DFT results

crystal	space group	method	mean atomic volume [Å^3/atom]
Rb₂KNaAu₄Se₂S₂	No. 44	GGA-PBEsol	29
magnesium peroxide	No. 205	DFT-LDA	9